According to r²SCAN, an O atom (bonded to 2 In and 1 Zn; 2.71 Å from the defect) at interstitial H (charge -1; as a hydroxyl; nearest metals Zn at 2.5 Å, In at 2.7 Å, Ga at 2.9 Å, In at 3.0 Å and In at 3.0 Å) in a-InGaZnO$_4$ model prepared by cooling at 270 K/ps (remark: not checked against measurements; a learned potential made the glass; it may ionize in a larger cell; metals trap two of the electrons, and in HSE06 such forms are almost never as stable as charge +1; without the cell's charged background, about 0.2 eV higher per unit of positive charge; with the core hole its sign may differ) has an initial-state O 1s binding energy relative to the average for oxygen in the defect-free film of -0.40 eV and a defect-induced initial-state shift in the O 1s binding energy of the same atom of -0.27 eV.